Computed values

[binary-encounter-Bethe (BEB) theory on Hartree-Fock orbitals with an ωB97M-V threshold] gaseous ZnMe(NC4H8), name: methyl(pyrrolidino)zinc (remark: not checked against measurements): total electron-impact ionization cross section at 8 eV = 0.113 Å², total electron-impact ionization cross section at 10 eV = 0.547 Å², total electron-impact ionization cross section at 12 eV = 1.08 Å², total electron-impact ionization cross section at 15 eV = 2.81 Å², total electron-impact ionization cross section at 20 eV = 6.57 Å², total electron-impact ionization cross section at 30 eV = 12.1 Å²
[binary-encounter-Bethe (BEB) theory on Hartree-Fock orbitals with an ωB97M-V threshold] gaseous CrMe, name: methylchromium (remark: not checked against measurements; Hartree-Fock's electronic state may differ from DFT's): total electron-impact ionization cross section at 8 eV = 0.146 Å², total electron-impact ionization cross section at 10 eV = 0.536 Å², total electron-impact ionization cross section at 12 eV = 1.10 Å², total electron-impact ionization cross section at 15 eV = 2.04 Å², total electron-impact ionization cross section at 20 eV = 3.63 Å², total electron-impact ionization cross section at 30 eV = 5.54 Å²